Calculated properties

## nitrogen on oxygen's site in a stack of monoclinic HfO2(010) sandwiched between TiN(001) electrodes, 7.0 Å from the electrode's outer plane at interface 1, in the monoclinic HfO2, at a site bonded to 3 Hf, 9.4×10¹³ per cm²
HSE06 hybrid DFT results
remark: one site in one model; includes a wider rearrangement of the stack; not checked against measurements
defect formation energy at the electrode Fermi level, referenced to N2 and O2 molecules: 2.16 eV